Simulation summary

1. CaLa$_{4}$Si$_{3}$O$_{13}$ (P6$_{3}$): r2SCAN incompressibility 122 GPa
2. Cu$_{2}$Mn$_{3}$O$_{8}$ (C2/m): r2SCAN incompressibility 161 GPa
3. Gd$_{3}$Pd$_{4}$Si$_{4}$ (Immm): r2SCAN+rVV10 incompressibility 130 GPa
4. Ti$_{3}$N$_{2}$ (R$\bar{3}$c): r2SCAN incompressibility 241 GPa
5. Hf$_{3}$Ni$_{4}$As$_{4}$ (Immm): r2SCAN+rVV10 incompressibility 170 GPa
6. AgCuZnSiTe4 (I-4): r2SCAN incompressibility 52 GPa
7. Ir$_{8}$SiAs$_{23}$ (Pm): r2SCAN incompressibility 144 GPa
8. SrMo$_{6}$Te$_{6}$ (P$\bar{6}$): r2SCAN incompressibility 39 GPa
9. ordered CdTe$_{0.75}$S$_{0.25}$ (P$\bar{4}$m2): r2SCAN+rVV10 incompressibility 47 GPa
10. Ce$_{2}$Co$_{12}$P$_{7}$ (P$\bar{6}$): r2SCAN incompressibility 202 GPa
11. FeHg$_{7}$As$_{8}$P$_{8}$ (P1): r2SCAN+rVV10 incompressibility 37 GPa
12. TiSnO$_{4}$ (Cmmm): r2SCAN incompressibility 221 GPa
13. Rb$_{2}$Hf$_{3}$Te$_{6}$ (C2/m): PBEsol incompressibility 30 GPa
14. Sn$_{2}$GeO$_{6}$ (P4$_{2}$/mnm): r2SCAN+rVV10 incompressibility 226 GPa
15. Ga$_{8}$BiAs$_{7}$ (F$\bar{4}$3m): r2SCAN+rVV10 incompressibility 69 GPa
16. BaPdBi (Pnma): r2SCAN incompressibility 48 GPa